DFT results

With r2SCAN + spin-orbit coupling, we obtain for MnZrP (#189) a magnetocrystalline anisotropy constant of 0.011 MJ/m³ and a magnetic anisotropy energy (MAE) of 0.0031 meV per magnetic atom.

Calculations on Vac$_{\mathrm{Pt}}^{×}$ in Pt$_7$Pd$_2$Ca$_2$Sr (#166) (site 18h at 0.17 0.83 0.25, Pt-rich) with r²SCAN (remark: ends as Pd on Pt's site beside a vacancy of Pd) yield an E$_{form}$ of 1.28 eV.

With HSE06, we obtain for FeRbIO$_6$ (#149) a calculated band-gap energy of 3.15 eV.

Calculations on Zn$_2$IrLa$_2$ (#12) with r²SCAN yield an EFG tensor eigenvalue V$_{zz}$ for Ir of -25.2 ×10²¹ V/m², a quadrupole asymmetry parameter for iridium of 0.22, a magnitude of C$_Q$(Ir) of 497 MHz and a highest ν$_{NQR}$(Ir) of 250 MHz.

With r²SCAN, we obtain for Sn$_2$Al$_3$IrLa$_3$ (#189) a magnitude of C$_Q$(Ir) of 42.3 MHz and a highest ν$_{NQR}$(Ir) of 21.1 MHz.

With r2SCAN+rVV10, we obtain for MnAg$_2$GeTe$_4$ (#121) a root-mean-square displacement of silver along the c axis at 298 K of 0.187 Å, a square root of the mean-square displacement (MSD) of Ag along an axis normal to c at 298 K of 0.195 Å, a root-mean-square displacement of manganese along the c axis at 298 K of 0.166 Å, a square root of the mean-square displacement (MSD) of Mn along an axis normal to c at 298 K of 0.142 Å, a root-mean-square displacement of germanium along the c axis at 298 K of 0.119 Å and a square root of the mean-square displacement (MSD) of Ge along an axis normal to c at 298 K of 0.123 Å.

Calculations on NbFeAl2 (P4/mmm) with r2SCAN + spin-orbit coupling yield a magnetocrystalline anisotropy constant of 0.16 MJ/m³ and a magnetic anisotropy energy (MAE) of 0.055 meV per magnetic atom.

Calculations on AlZnAuPd (#99) with r²SCAN yield an EFG tensor eigenvalue V$_{zz}$ for Au of -5.19 ×10²¹ V/m² and a quadrupole asymmetry parameter for gold of 0.00.